Calculated properties

tetragonal SrTiO<sub>3</sub>, ion: Cu, by: interstitial by the learned potential PET-MAD (on structures that it relaxed and DFT didn't) → ML-potential diffusion barrier for interstitial Cu 1.30 eV, E<sub>m</sub> (Cu_i, 3D, MLIP) 1.30 eV
TlCu<sub>4</sub>Se<sub>3</sub> [P4/mmm, no. 123], ion: Cu, by: interstitial by the learned potential PET-MAD (on structures that it relaxed and DFT didn't) → ML-potential diffusion barrier for interstitial Cu 0.16 eV, E<sub>m</sub> (Cu_i, 3D, MLIP) 0.72 eV